Q: What does r²SCAN+U give for monoclinic K$_3$Sr$_2$MoO$_6$ (C2/m)?
A: The distance between the nearest molybdenum and oxygen atoms is 1.94 Å, the distance between the nearest strontium and oxygen atoms is 2.47 Å and the distance between the nearest potassium and oxygen atoms is 2.66 Å.

Task: estimate the r²SCAN result for tetragonal Ta$_4$Nb$_4$Au (I4/mmm).
Answer: N(E$_F$) including spin-orbit coupling 0.78 per eV per atom

Task: estimate the r²SCAN+U result for monoclinic CaWF$_5$ (C2/c).
Answer: bulk modulus K 71 GPa

Task: estimate the r²SCAN+rVV10 result for tetragonal CsKNa$_2$Se$_2$ (P4mm).
Answer: electron effective mass m$_n$* (density of states) 0.28 m_0, N$_c$ at 300 K 3.6e+18 cm^-3, energy offset of the second conduction band from the first 0.96 eV, hole effective mass m$_h$* 1.9 m_0, hole DOS mass m$_{dh}$ 3.1 m_0 and VB effective density of states at 300 K 1.4e+20 cm^-3

Q: What does r²SCAN give for tetragonal Sc$_2$Ru$_5$B$_2$Sb (P4/mbm)?
A: The ⟨ε$_2$^inter⟩ (800–2500 nm) is 29.

Q: What does r²SCAN+rVV10 shifted to the HSE06 gap give for tetragonal CsMg$_2$Hg$_2$As$_3$ (P-4m2)?
A: The real part of the refractive index at 589 nm with the electric field perpendicular to c is 3.49 and the n (E ∥ c, λ = 589 nm) is 3.72.

Q: What does r²SCAN give for tetragonal Ac$_2$GeMoO$_8$ (I-4)?
A: The cell volume per atom is 14.7 Å³ per atom.

Q: What does r²SCAN give for monoclinic CaP$_7$ (P2$_1$/c)?
A: The electron effective mass at 12° from the a axis is 0.59 m_0, the electron effective mass m$_e$* along the b direction is 0.62 m_0 and the electron mass 12° off the ab-plane normal is 1.1 m_0.

Q: What does r²SCAN+U give for tetragonal NiRhTaO$_6$ (P4$_2$nm)?
A: The shear elastic modulus is 92.5 GPa, the Young modulus is 241 GPa, the Poisson ratio is 0.30, the density is 7.50 g/cm3, the K is 203 GPa and the universal anisotropy index A^U is 1.5.

Task: estimate the r²SCAN+rVV10 result for rhombohedral AuSn$_2$Se (R-3m).
Answer: N(E$_F$) 0.42 per eV per atom

Q: What does r²SCAN+rVV10 shifted to the HSE06 gap give for monoclinic K$_2$MnNp$_2$Se$_6$ (C2/m)?
A: The refractive index n along [010] at λ = 589 nm is 2.35, the n(589 nm, E ⊥ ab) is 2.29 and the a-axis refractive index at 589 nm is 3.08.

Task: estimate the r²SCAN result for rhombohedral Sr$_3$CaAu$_6$Sn$_4$ (R-3m).
Answer: principal EFG component V$_{zz}$ at the Ca site -0.16 ×10²¹ V/m², EFG asymmetry (Ca) 0.00, magnitude of the Ca quadrupole coupling constant 0.156 MHz and highest nuclear quadrupole resonance frequency of calcium 0.033 MHz